| Crystal | Symmetry | Case | Functional | Remark | ρ₀λ product along a (constant mean free path approximation) [×10⁻¹⁶ Ω m²] | (ρ₀λ)_b, constant mean free path [×10⁻¹⁶ Ω m²] | Resistivity–mean free path product for transport along c, constant-λ approximation [×10⁻¹⁶ Ω m²] | ρλ product (constant mean free path, from the direction-averaged conductivity) [×10⁻¹⁶ Ω m²] |
|---|---|---|---|---|---|---|---|---|
| NaBa2O | Cmme | r2SCAN structure, axes a < c < b | LAK | without dispersion, so weakly bound layers or chains may lie too far apart | 39.6 | 33.2 | 48.2 | 39.4 |